Computed values

r2SCAN predicts that AgNi5 in Pmmm (on the lattice of AgCu5) has a frequency of the lowest Γ-point optical mode (negative values denote imaginary frequencies) of 85.96 cm⁻¹.
HSE06+BSE gives CaAl2B2O7 in R32 (at 8 GPa) a lowest direct exciton binding energy of 1.175 eV, a photon energy of the first optically allowed exciton resonance of 5.580 eV and a refractive index at 589 nm including excitonic effects of 1.648.
EAM (force field) predicts that Mo3Ni in Cmmm (remark: doubtful: it relaxed to a cell whose proportions differ from the given one's by over 8%) has a Hill-averaged shear modulus G_H of 91.28 GPa, a Hill-averaged Young's modulus of 237.3 GPa, a VRH Poisson's ratio of 0.300, a polycrystalline longitudinal sound velocity of 5.745 km/s, a polycrystalline transverse sound velocity of 3.071 km/s and a θ_D from elastic constants of 415.4 K.
r2SCAN predicts that Y2Ir2Cu in Immm (-4.5% uniaxial strain along [010]) has a volume per atom of 19.3 Å³ per atom.